DFT results

| formula | space group | case | method | remark | result |
|---|---|---|---|---|---|
| (01-11)-oriented Be2 Hg1 P2 surface | #164 | - | r2SCAN+rVV10 | perhaps lowered by a distortion | surface energy γ 0.55 J/m^2 |
| Cu1 Hf2 Ir1 Sn2 | #122 | - | DFT-HSE06 | - | theoretical E_gap 0.30 eV |
| B3 Be1 Mn1 | #31 | - | DFT-r2SCAN | - | compression modulus 238 GPa |
| chalcopyrite cadmium silicon phosphide | - | bands: hse06, direction: fastest, kelvin: 600, field: 100, length: 50 | ensemble Monte Carlo (on r2SCAN's valleys corrected by HSE06) | - | MC-simulated electron mobility μ_n along the applied field at T = 600 K 220 cm2/V·s |
| GaGeSe | P3m1 | - | r2SCAN+D4 | - | theoretical E_gap 0.74 eV |
| Al10 Li5 N20 Nb3 V2 | #4 | - | DFT-r2SCAN | - | ΔH_f -1.32 eV atom⁻¹ |
| Cd2 Cu1 I1 Se2 | #156 | temperature: 300 | Boltzmann equation in PET-MAD, on a structure that the potential relaxed and DFT didn't | - | mean lattice thermal conductivity κ_L at room temperature (BTE, machine learning potential) 2.30 W/(m·K); lattice thermal conductivity along the most conductive direction at room temperature from the Boltzmann transport equation with a machine-learned potential 2.49 W/(m·K); MLIP-BTE phonon thermal conductivity at room temperature, minimised over all directions 1.93 W/(m·K); κ_ph anisotropy ratio (max/min, 300 K, MLFF + BTE) 1.29; average isotopically pure lattice thermal conductivity at room temperature (BTE, machine-learning potential) 2.32 W/(m·K); average phonon linewidth-to-frequency ratio at room temperature from the Boltzmann transport equation with a machine-learned interatomic potential 6.14 % |
| Be2 Ni3 Si1 | #164 | - | DFT-r2SCAN | - | volume per atom 9.5 Å³ per atom |